DFT results

DFT (r2SCAN) predicts that Co6 Mn1 Sb1 in P-6m2 has a total magnetic moment per atom of 1.66 μB/atom. r2SCAN+rVV10 predicts that Cl4 K1 Tl1 in I-4 has a total magnetic moment per atom of 0.00 μB/atom. DFT (r2SCAN) gives Ca2 La1 O6 Sb1 in P2₁/c a total magnetic moment per atom of 0.00 μB/atom. DFT (r2SCAN) predicts that Na8Se3S in Pm-3m has a total magnetic moment per atom of 0.00 μB/atom. r2SCAN+U+rVV10 gives Br6 Mn1 Ru1 in P312 a total magnetic moment per atom of 0.38 μB/atom. r2SCAN+U predicts that Fe1 Na1 Nb1 O4 in Cm has a total magnetic moment per atom of 0.00 μB/atom. r2SCAN+U+rVV10 predicts that CsFeI4 in Pnma has a total magnetic moment per atom of 0.00 μB/atom. DFT (r2SCAN) predicts that Cs1 Cu2 F5 in C2/c has a total magnetic moment per atom of 0.00 μB/atom. DFT (r2SCAN) gives KI3 in Amm2 a total magnetic moment per atom of 0.00 μB/atom. DFT (r2SCAN) gives NbReO6 in C2/m a total magnetic moment per atom of 0.00 μB/atom. DFT (r2SCAN) gives Ba4 Co1 O11 Ti3 in Cmm2 a total magnetic moment per atom of 0.00 μB/atom. DFT (r2SCAN) predicts that CaBeF4 in I41/amd has a total magnetic moment per atom of 0.00 μB/atom. DFT (r2SCAN) predicts that B4 Hf1 Nb3 in Pmm2 has a total magnetic moment per atom of 0.00 μB/atom. r2SCAN+rVV10 predicts that S3 Te1 Tl2 in Pnma has a total magnetic moment per atom of 0.00 μB/atom. r2SCAN+U gives Co1 Cu1 F6 in C2/m a total magnetic moment per atom of 0.75 μB/atom. DFT (r2SCAN) predicts that Sc4Hf3O12 in P-1 has a total magnetic moment per atom of 0.00 μB/atom. DFT (r2SCAN) predicts that Cu3Fe2Te2O12 in P1 has a total magnetic moment per atom of 0.00 μB/atom. DFT (r2SCAN) predicts that Co3 Lu2 Si5 in C2/c (remark: the magnetic order is undecided) has a total magnetic moment per atom of 0.00 μB/atom. r2SCANh gives rock salt BaTe in Fm-3m a total magnetic moment per atom of 0.00 μB/atom. DFT (r2SCAN) predicts that TlSr2GdTe4 in I4/mmm has a total magnetic moment per atom of 0.00 μB/atom. DFT (PBE) gives Rh1 Sm3 in Pnma (remark: 4f moments left out) a total magnetic moment per atom of 0.00 μB/atom. r2SCAN+rVV10 predicts that Cl1 F3 in P1 has a total magnetic moment per atom of 0.00 μB/atom. DFT (r2SCAN) gives zinc-blende GaN in F-43m a total magnetic moment per atom of 0.00 μB/atom. r2SCAN+rVV10 predicts that Eu2 O1 Sb2 Sr2 in I4/mmm (remark: the magnetic order is undecided) has a total magnetic moment per atom of 2.00 μB/atom. r2SCAN+rVV10 predicts that Cs2 Cu1 S4 Ta1 in C2 has a total magnetic moment per atom of 0.00 μB/atom. HSE06+D3 gives Au1 Na2 O2 in Ibam a total magnetic moment per atom of 0.00 μB/atom. DFT (r2SCAN) gives Ir1 Si1 in P2₁3 a total magnetic moment per atom of 0.00 μB/atom. DFT (r2SCAN) predicts that As2 Cs2 Ni1 in Immm (remark: the magnetic order is undecided) has a total magnetic moment per atom of 0.00 μB/atom. DFT (r2SCAN) predicts that As1 Os1 Se1 in P2₁/c has a total magnetic moment per atom of 0.00 μB/atom. DFT (PBE) predicts that F1 O1 V1 in P4₂/m has a total magnetic moment per atom of 0.67 μB/atom. DFT (r2SCAN) predicts that Ag1 Sn1 Te2 in Pmmn has a total magnetic moment per atom of 0.00 μB/atom. DFT (PBE) gives Cu1 Se3 Sm1 Sr1 in Cmcm (remark: 4f moments left out) a total magnetic moment per atom of 0.00 μB/atom.